DFT results

compound, space group, functional, result
Zn2HfSnO6, "R3, No. 146", r²SCAN, volume 11.5 Å³/atom
ScPt2Zn3, "Cmmm, No. 65", r²SCAN, lattice constant a 5.111 Å; lattice constant b 8.830 Å; lattice constant c 4.284 Å; density 10.84 g/cm³; mean distance to the nearest neighbour 2.632 Å; mean distance from Sc to its 6 nearest neighbours 2.947 Å